Q: What does DFT-r2SCAN give for VPd2Pt2 (space group P4/n) (periodic 2/2 multilayer)?
A: The density is 14.82 g/cm³, the mean distance to the nearest neighbour is 2.677 Å, the lattice constant a is 6.180 Å, the lattice constant c is 7.675 Å, the mean distance from Pt to its 12 nearest neighbours is 2.747 Å and the mean distance from Pd to its 12 nearest neighbours is 2.753 Å.

Task: estimate the DFT-r2SCAN result for Zr2SiGe3 (space group Amm2).
Answer: density 6.699 g/cm³, mean distance to the nearest neighbour 2.754 Å, lattice constant a 4.841 Å, lattice constant b 4.748 Å, lattice constant c 9.239 Å and mean distance from Zr to its 10 nearest neighbours 2.933 Å

Q: What does DFT-r2SCAN give for MgCu2SnSe2S2 (space group P2) (1 + 1 superlattice)?
A: The density is 4.607 g/cm³, the mean distance to the nearest neighbour is 2.371 Å, the lattice constant a is 5.560 Å, the lattice constant b is 5.653 Å, the lattice constant c is 5.644 Å and the β of the conventional cell is 90.69 °.

Q: What does DFT-r2SCAN give for PdCuTe2Se2 (space group P2) (periodic 2/2 multilayer)?
A: The density is 7.340 g/cm³, the mean distance to the nearest neighbour is 2.548 Å, the lattice constant a is 5.012 Å, the lattice constant b is 7.713 Å, the lattice constant c is 6.834 Å and the β of the conventional cell is 92.97 °.

Q: What does DFT-r2SCAN give for CuHg2GaS4 (space group I-42m)?
A: The density is 6.222 g/cm³, the mean distance to the nearest neighbour is 2.372 Å, the lattice constant a is 5.546 Å, the lattice constant c is 11.50 Å and the mean distance from S to its 4 nearest neighbours is 2.437 Å.

Task: estimate the DFT-r2SCAN result for Nb6TlIn (space group P-4m2) (periodic 2/2 multilayer).
Answer: density 9.702 g/cm³, mean distance to the nearest neighbour 2.726 Å, lattice constant a 5.316 Å, lattice constant c 10.62 Å, mean distance from In to its 12 nearest neighbours 2.965 Å and mean distance from Tl to its 12 nearest neighbours 2.976 Å

Q: What does DFT-r2SCAN give for AlB2-type CaSi2 (space group P6/mmm)?
A: The density is 2.618 g/cm³, the mean distance to the nearest neighbour is 2.614 Å, the lattice constant a is 4.036 Å, the lattice constant c is 4.327 Å and the mean distance from Ca to its 12 nearest neighbours is 3.180 Å.
When CaSi2 (R-3m) is measured, the density is 2.5 g/cm³ (298 K).

Q: What does r2SCAN+D3(BJ) give for Ga2SeS (space group P6_3mc)?
A: The density is 4.526 g/cm³, the mean distance to the nearest neighbour is 2.392 Å, the lattice constant a is 3.666 Å, the lattice constant c is 15.79 Å and the mean distance from Se to its 3 nearest neighbours is 2.429 Å.